Q: What does r2SCAN+rVV10 give for dilithium tartrate (C₄H₄Li₂O₆) (#14)?
A: The shear modulus is 19.7 GPa, the Young's modulus is 50.0 GPa, the Poisson ratio is 0.27, the density is 1.91 g/cm³, the hydrostatic bulk modulus is 31.8 GPa and the universal anisotropy index is 2.7.